Computed values

Mo0.25W0.75Te2 on MoS2
functional: HSE06 with r2SCAN's spin-orbit shift
theoretical bandgap of MoS<sub>2</sub>: 2.074 eV
theoretical bandgap of Mo<sub>0.25</sub>W<sub>0.75</sub>Te<sub>2</sub>: 1.223 eV

GaN with an amorphous Sc<sub>0.6</sub>Si<sub>0.4</sub>O<sub>1.7</sub> overlayer
functional: r2SCAN
remark: a learned potential made the glass
insulator density: 2.991 g/cm³
electronic dielectric constant of the gate insulator: 3.143

As-doped PtSi(110)/Si(111) interface (As on Si site), areal density 1.3 × 10¹⁴ cm⁻²
functional: HSE06
remark: a nearly equal site gives another shift; an idealized interface; the same calculation in r2SCAN failed its lab check
n-type Schottky barrier Φ<sub>Bn</sub>: 0.11 eV
valence-band Schottky barrier: 1.04 eV